Pt2GaSi2 in P63/mmc, (0001) surface
functional: r2SCAN
surface energy per unit area: 1.23 J/m²

Ruddlesden-Popper Al2La2O7Sr(001)
functional: r2SCAN
ionisation energy: 4.25 eV

ruthenium indium gallium antimonide (RuIn7Ga8Sb16) in I-42m
functional: HSE06
calculated band gap: 0.09 eV

ordered Hg0.2Cd0.8O in R-3m
functional: r2SCAN
E_form: -1.09 eV/atom